Calculated properties

CdPbSeTe (space group P4/nmm) by r2SCAN meta-GGA (remark: doubtful) => n at 589 nm 4.812
SnPbSeTe (space group P4/nmm, No. 129), (001)-plane biaxial strain: -0.75% by DFT-LDA (remark: doubtful) => n at 589 nm 4.564, extinction coefficient κ (λ = 589 nm) 4.698
Ta2NbWCo8 (space group P-4m2) by r2SCAN meta-GGA => n at 589 nm 2.647, n at 193 nm 1.330
HgGeSe (space group P2_1/m, No. 11) by MGGAC (remark: doubtful) => n at 589 nm 4.243
KRuS3 (space group R-3m, No. 166) by r2SCAN meta-GGA (remark: doubtful: two programs disagree under PBEsol) => n at 589 nm 2.383
Ta3W5 (space group R32, No. 155) by DFT (PBEsol) (remark: doubtful: two programs disagree under PBEsol) => n at 589 nm 3.717, extinction coefficient κ (λ = 589 nm) 4.294
tungsten semicarbide (space group P-31m, No. 162), (11-20)-plane biaxial strain: +2% by DFT (PBEsol) => n at 589 nm 3.356, n at 193 nm 2.297
zinc blende tungsten carbide by r2SCAN meta-GGA => n at 589 nm 3.324, n at 193 nm 1.458, extinction coefficient κ (λ = 193 nm) 2.558
WNi3 (space group P63/mmc) by DFT (PBEsol) (remark: doubtful: two programs disagree under PBEsol) => n at 589 nm 5.186
Al2Zr2TeSe (space group P4mm, No. 99), (110)-plane biaxial strain: +2% by r2SCAN meta-GGA (remark: doubtful) => n at 589 nm 2.664
Pb2HgSnS4 (space group Pmm2, No. 25) by TASK (remark: doubtful) => n at 589 nm 4.101
Pb3CdSe4 (space group Amm2, No. 38), 4 GPa by rev-vdW-DF2 (remark: doubtful) => n at 589 nm 4.947, extinction coefficient κ (λ = 589 nm) 2.515
FeV2Si2 (space group P4/mbm, No. 127) by DFT (PBEsol) => n at 589 nm 3.037, n at 193 nm 2.239, extinction coefficient κ (λ = 193 nm) 1.839
Ti4Co3IrBi4 (space group P-43m, No. 215) by DFT (PBEsol) (remark: doubtful: two programs disagree under PBEsol) => n at 589 nm 4.667
hafnium disulphide (space group P-6m2, No. 187) by HSE06+D3(BJ) (remark: doubtful) => n at 589 nm 3.049, extinction coefficient κ (λ = 589 nm) 0.478 [observed: HfS2 (P-3m1): refractive index 2.49]
TaCrIr6 (space group P4/mmm) by EV93 (remark: doubtful) => n at 589 nm 4.558
PbGeP2 (space group I-42d, No. 122) by DFT (PBEsol) (remark: doubtful: two programs disagree under PBEsol) => n at 589 nm 4.515
YPd5Se (space group P4/mmm, No. 123) by revTPSS (remark: doubtful) => n at 589 nm 2.938, extinction coefficient κ (λ = 589 nm) 3.166
Rb2SnSeTe (space group P2_1/m, No. 11) by r2SCAN meta-GGA => n at 589 nm 2.303, extinction coefficient κ (λ = 589 nm) 1.261, n at 193 nm 1.284, extinction coefficient κ (λ = 193 nm) 1.223
Rb2In2PbSn (space group P4mm, No. 99) by TM => n at 589 nm 3.444, n at 193 nm 0.382, extinction coefficient κ (λ = 193 nm) 1.269
TaNbRh6 (space group P4/mmm), -4.5% biaxial strain in the (001) plane by DFT (PBEsol) (remark: doubtful: two programs disagree under PBEsol) => n at 589 nm 4.646
Zn2N (space group P4_2/mnm, No. 136) by r2SCAN meta-GGA (remark: doubtful: two programs disagree under PBEsol) => n at 589 nm 1.872, extinction coefficient κ (λ = 589 nm) 0.892, extinction coefficient κ (λ = 193 nm) 1.702
Ag2HgPbS2Te2 (space group Aem2, No. 39) by r2SCAN meta-GGA (remark: doubtful) => n at 589 nm 2.651
Ti3Fe4Ga (space group P4/mmm, No. 123), (001)-plane biaxial strain: +4.5% by DFT (PBEsol) (remark: doubtful: two programs disagree under PBEsol) => n at 589 nm 4.613, extinction coefficient κ (λ = 589 nm) 3.718, extinction coefficient κ (λ = 193 nm) 2.228
TiNbAl6 (space group Cmme, No. 67), 8 GPa by LAK (remark: doubtful) => n at 589 nm 4.654
TiIr (space group Pmma, No. 51) by DFT (PBEsol) (remark: doubtful: two programs disagree under PBEsol) => n at 589 nm 3.886, extinction coefficient κ (λ = 589 nm) 3.536, extinction coefficient κ (λ = 193 nm) 2.444
hexagonal titanium diboride by r2SCAN meta-GGA (remark: doubtful) => n at 589 nm 3.362
InBiSb2S3Te3 (space group Cm, No. 8), Cm configuration, 100% heteroatomic pairs by HSE06+D3(BJ) (remark: doubtful) => n at 589 nm 4.819
PbGe2Si5 (space group Pmm2), at 4 GPa by r2SCAN meta-GGA (remark: doubtful: the k-mesh, or the interpolation on it, may be too coarse) => n at 589 nm 4.677
NbIr (space group P4/mmm, No. 123), uniaxial strain ε = -1% along [001] by r2SCAN meta-GGA (remark: doubtful: two programs disagree under PBEsol) => n at 589 nm 4.793, extinction coefficient κ (λ = 589 nm) 2.955
Ru7Pt (space group P4/mmm) by DFT (PBEsol) (remark: doubtful) => n at 589 nm 3.547, extinction coefficient κ (λ = 589 nm) 6.061, extinction coefficient κ (λ = 193 nm) 2.317
AuCu3 (space group P4/nmm, No. 129) by r2SCAN meta-GGA (remark: doubtful: two programs disagree under PBEsol) => n at 589 nm 1.189, n at 193 nm 1.240